Simulation summary

compound  system  method  electronic DOS in a window of about ±0.2 eV centered on the Fermi energy [states/eV per atom]
ZrGa2-type TiAl2 (010) surface  d_slab = 18.1 Å  DFT (PBE)  0.459